Simulation summary

A loss peak (mostly the O-H stretch of hydrogen-bonded OH bonded to Ga and In) in the infrared difference spectrum (after less before, reacting groups only, field normal to the surface, 20 cm-1 line width) of the step O-H* + WF6 → O-WF5* + HF on amorphous InGaZnO<sub>4</sub> with 6.9 OH/nm² (1.2 nm² cell) was studied in r2SCAN+rVV10 (remark: such values missed their lab check in r2SCAN+rVV10; one small patch, and a learned potential made the glass; the product may have lower forms), where its ω<sub>harm</sub> equals 3369 1/cm. Within PBEsol, the band of the antisymmetric Mo-O stretch of O bonded to Mo and Si (mixed with the Si-O stretch of O bonded to Mo and Si; one mode per cell) at the reacting site after the step O-H* + O-MoO2Cl* → (O)2MoO2* + HCl (earlier: MoO2Cl2 binds at O-H and loses Cl as HCl) on OH/H-terminated Si(100)-(2×1) (one of each per dimer, all OH on the same side of the dimer row) (1.2 nm² cell) (remark: the product may have lower forms) is found to have an ω<sub>harm</sub> of 623 1/cm. Within rev-vdW-DF2, the band of the Si-O stretch of OH bonded to Si (mixed with the motion of the slab's own bonds; 2 modes per cell) at the reacting site before the step O-SiH2I* + H2O → O-SiH2(OH)* + HI (earlier: SiH2I2 binds at O-H and loses I as HI) on hydroxylated (101) face of α-cristobalite SiO<sub>2</sub> with 4.9 OH nm⁻² present as single silanols (1.6 nm² cell) (remark: such values missed their lab check in r2SCAN+rVV10) is found to have a harmonic freq. (intensity-weighted avg.) of 921 1/cm. Within rev-vdW-DF2, the band of the C-H stretch of CH bonded to two C and Ru (4 modes per cell) at the reacting site after the step N-H* + Ru(EtCp)(dmpd) → N-Ru(EtCp)* + Hdmpd (dmpd = 2,4-dimethylpentadienyl) on β-Si<sub>3</sub>N<sub>4</sub>(0001) with 6.0 NH<sub>2</sub>/nm² and 6.0 NH/nm² (1.5 nm² cell) (remark: such values missed their lab check in r2SCAN+rVV10; the product may have lower forms) is found to have a harmonic freq. (intensity-weighted avg.) of 3111 1/cm. Within r2SCAN+rVV10, the band of the symmetric C-H stretch of CH2 bonded to Al and C (one mode per cell) at the reacting site after the step O-H* + AlEt3 → O-AlEt2* + C2H6 on hydroxylated (-111) surface of monoclinic HfO<sub>2</sub> with 2.3 terminal OH/nm² and 2.3 bridging OH/nm² (1.3 nm² cell) (remark: such values missed their lab check in r2SCAN+rVV10; the product may have lower forms) is found to have an ω<sub>harm</sub> of 2981 1/cm, an anharmonic frequency (Morse estimate) of 2849 1/cm and a harmonic freq. (deuterated, H → D) of 2167 1/cm. The band of the bend of OH bonded to Hf and two La (the highest in wavenumber of 4 such; one mode per cell) at the reacting site after the step O-HfCl3* + H2O → O-HfCl2(OH)* + HCl (earlier: HfCl4 binds at O-H and loses Cl as HCl) on (0001)-oriented hexagonal La<sub>2</sub>O<sub>3</sub> with a hydroxylated surface (OH coverage: 10.0 nm⁻²) (1.2 nm² cell) was studied in PBEsol (remark: such values missed their lab check in r2SCAN+rVV10; one of several forms of this termination; the product may have lower forms), where its ω<sub>harm</sub> equals 794 1/cm. The band of the rock of CH3 bonded to N (the higher in wavenumber of 2 such; one mode per cell) at the reacting site after the step SiMe3(NMe2) → SiMe3* + NMe2* on bare InP(110) (1.5 nm² cell) was studied in PBEsol (remark: the product may have lower forms), where its ω<sub>harm</sub> equals 1203 1/cm. The band of the antisymmetric C-H stretch of CH3 bonded to O (2 modes per cell) at the reacting site before the step OMe* → O* + CH3* (earlier: OMe is adsorbed alone) on bare Mo(110) (1.1 nm² cell) was studied in PBEsol (remark: such values missed their lab check in r2SCAN+rVV10), where its harmonic freq. (intensity-weighted avg.) equals 3028 1/cm. The band of the antisymmetric N-C stretch of CH3 bonded to N (mixed with the rock of CH3 bonded to N; the 3rd highest in wavenumber of 3 such; 2 modes per cell) at the reacting site after the step Hf(NMe2)4 → Hf(NMe2)3* + NMe2* on AlN(10-10), clean surface (0.9 nm² cell) was studied in r2SCAN+rVV10 (remark: the product may have lower forms), where its harmonic freq. (intensity-weighted avg.) equals 1052 1/cm and its harmonic freq. (deuterated, H → D) equals 820 1/cm. Within PBEsol at r2SCAN's lattice, a defect pair of a Si-for-Zr substitution and a N-for-O substitution in monoclinic zirconia (P2<sub>1</sub>/c) (charge -1, at a 4-fold site of O, C1 symmetry, local vibrational mode: the 2nd highest of 3) (remark: its lab check passed, but had no case like this; may lie within the host's longitudinal optical band) is found to have a harmonic vibrational wavenumber of 805 1/cm. Within PBEsol at r2SCAN's lattice, a defect pair of a Mn-for-Ga substitution and a Mg-for-Ga substitution in wurtzite gallium nitride (charge -1, Cs symmetry, local vibrational mode: the 2nd highest of 4, in a phonon gap) (remark: its lab check passed, but had no case like this) is found to have a harmonic vibrational wavenumber of 359 1/cm. Within PBEsol, the band of the Mo-O stretch of O bonded to Mo (one mode per cell) at the reacting site after the step MoO2Cl2 → MoO2Cl* + Cl* on (2×2)-O/Ru(0001), 0.25 ML in hcp hollow sites (1.0 nm² cell) (remark: such values missed their lab check in r2SCAN+rVV10; the product may have lower forms) is found to have an ω<sub>harm</sub> of 967 1/cm. Within RPBE at r2SCAN's lattice, a defect pair of a S-for-O substitution and a Na-for-Zn substitution in B4 zinc oxide (charge +3, C1 but nearly Cs symmetry, local vibrational mode: the 2nd highest of 6 found about its light atoms, an asymmetric O-S-O stretch) (remark: its lab check passed, but had no case like this; further local modes may be missing) is found to have a harmonic vibrational wavenumber of 719 1/cm. C on Ge's site next to Sb on Ge's site in diamond-cubic Ge (Fd-3m) (at the measured lattice, charge +1, C3v symmetry, local vibrational mode: the highest of 2, 2-fold degenerate) was studied in PBEsol, where its vibrational wavenumber in the harmonic approximation using a cell with 64 sites and a single k point equals 523 1/cm. Within rev-vdW-DF2, the band of the antisymmetric Al-O stretch of O bonded to three Al and Hf (mixed with the motion of the slab's own bonds; one mode per cell) at the reacting site after the step O-H* + HfCl4 → O-HfCl3* + HCl on amorphous Al2O3 with 7.2 OH per nm² (1.1 nm² cell) (remark: such values missed their lab check in r2SCAN+rVV10; one small patch, and a learned potential made the glass; other bonds also changed, which the equation doesn't show; the product may have lower forms) is found to have an ω<sub>harm</sub> of 735 1/cm. A defect pair of a F interstitial and a Mg-for-Si substitution in 4H-silicon carbide (4H polytype, charge +1, C1 but nearly Cs symmetry, local vibrational mode: the highest of 5, mostly of atoms other than the defect's F and Mg, in a phonon gap) was studied in r2SCAN (remark: its lab check passed, but had no case like this; the ground state's spin is unsure), where its harmonic vibrational wavenumber equals 699 1/cm and its harmonic wavenumber for ¹²C → ¹³C isotopic substitution at a site 2.23 Å from the Mg atom of the defect equals 680 1/cm. A defect pair of a N-for-S substitution and a C-for-S substitution in 2H-molybdenum disulfide (P6<sub>3</sub>/mmc) (2H polytype, at the measured lattice, charge -1, C3v symmetry, local vibrational mode: the 3rd highest of 4, 2-fold degenerate) was studied in RPBE, where its harmonic vibrational wavenumber equals 627 1/cm.